Calculations on H atom transfer from adsorbed CH₄ to the Al-terminated RuAl(100) surface, leaving CH₃* with harmonic transition-state theory on optB88-vdW//rev-vdW-DF2 (remark: the same calculation in rev-vdW-DF2 missed its lab check on barriers) yield a log10 of the forward rate constant in s⁻¹ (200 °C) of -4.7, a log10 of the forward rate constant in s⁻¹ (300 °C) of -2.1, a log10 of the forward rate constant in s⁻¹ (400 °C) of -0.3, a log10 of the backward rate constant in s⁻¹ (300 °C, per site at unit coverages) of -1.5 and a log10 of the reaction probability per collision from the gas (300 °C) of -13.3.